A cadmium-on-indium substitution in c-In2O3 (charge 0, spin 1/2, on the In site with 6 O at a mean 2.19 Å, about C2 symmetry, nucleus: In with 6 O at 2.13 to 2.20 Å, 4.14 Å from the atom with the most spin, mean of 2 alike) was studied in r²SCAN on HSE06 geometries, where its quadrupole coupling eQVzz/h of ¹¹⁵In equals 144 MHz and its net spin on the atom (in its Voronoi cell) equals -0.001 electrons.